Computed values

HSE gives a neutral scandium-on-zinc antisite in Sc2NbZn (No. 123) (32-atom cell, from the pure elements) (remark: doubtful: it includes the strain energy of another functional's geometry) a formation energy of 2.04 eV. HSE predicts that the (100) face of ZrPt7Si2 (No. 139) (7.9 Å film) has a density of states within about 0.2 eV of the Fermi energy of 0.251 states/eV per atom.